Simulation summary

According to hybrid DFT (HSE06), interstitial Ag in monoclinic HfO2 (P21/c) (net spin 0 μB at charge +1 and 1 μB at charge 0) (remark: one charge is never the lowest (negative U); the host also self-traps holes; such energies were too low in their lab check) has a vertical emission energy if radiative (hole capture at charge 0) of 3.90 eV.